Computed values

formula	space group	case	method	remark	total energy minus that of the P-3m1 configuration in which 50% of pairs are unlike [meV/atom]
PtSeTe	P-3m1, trigonal	P-3m1-ordered, unlike-pair fraction 25%	LDA	doubtful: it includes the strain energy of another functional's geometry	13.40